Simulation summary

AlSb (space group R3̄m, rhombohedral) / r²SCAN / density of states within about 0.2 eV of the Fermi level: 0.501 states/eV per atom / mean Fermi velocity: 14.04 10⁵ m/s
Ta₂WMo₅ (space group I4/mmm, tetragonal) / r2SCAN+SOC / density of states within about 0.2 eV of the Fermi level: 0.471 states/eV per atom
quaternary Heusler MnRhCoSn (space group F-43m) / DFT-LDA / density of states within about 0.2 eV of the Fermi level: 0.341 states/eV per atom / mean Fermi velocity: 5.352 10⁵ m/s / spin polarisation near the Fermi level: 59.11 % / largest spin moment on one atom: 3.324 μB
Ca₂Cd₃Cu₂ (space group C2/m, monoclinic), under biaxial strain of +1.6% in the (001) plane, other dimensions fixed / GGA-PBEsol / density of states within about 0.2 eV of the Fermi level: 0.468 states/eV per atom / energy relative to the unstrained cell: 3.651 meV/atom / mean in-plane stress, positive in tension: 1.761 GPa
MoGe (space group Pnma) / HSE / density of states within about 0.2 eV of the Fermi level: 0.177 states/eV per atom
MnP-type ZrTe (space group Pnma), at 3 GPa / GGA-PBEsol / density of states within about 0.2 eV of the Fermi level: 0.398 states/eV per atom
Sc3Ni (space group Cmcm) / OFR2 / density of states within about 0.2 eV of the Fermi level: 1.365 states/eV per atom
Hf₂CoCu₃Al₂ (space group P3m1, trigonal), +1.6% uniaxial deformation along [112̄0] / r²SCAN / density of states within about 0.2 eV of the Fermi level: 0.487 states/eV per atom / energy relative to the unstrained cell: 2.545 meV/atom / uniaxial stress, positive in tension: 3.377 GPa
Ca₅Au₄Pb (space group P4/mmm, tetragonal) / r²SCAN (remark: doubtful) / density of states within about 0.2 eV of the Fermi level: 0.521 states/eV per atom
Pb₂BiTaO₆ (space group P4/mmm, tetragonal), at 8 GPa / WC / density of states within about 0.2 eV of the Fermi level: 0.218 states/eV per atom
ZrCoZn₅ (space group P4/mmm, tetragonal) / TM / density of states within about 0.2 eV of the Fermi level: 0.655 states/eV per atom
CaCoGe (space group P4/nmm), at 3 GPa / HSE / density of states within about 0.2 eV of the Fermi level: 0.348 states/eV per atom